Simulation summary

ωB97M-V (PySCF) run on H2(H3C)Si-OSi(OH)3 finished: energy required to break the Si-O bond = 5.840 eV, reaction energy with atomic fluorine = -0.789 eV